Computed values

formula; space group; method; mass density [g/cm3]; energy relative to competing phases [meV per atom]; cohesive energy Ec [eV atom⁻¹]; N(EF) [per eV per atom]
Zr5Ga2Si; I4/mcm; r2SCAN; 6.47; 77; 5.47; 0.75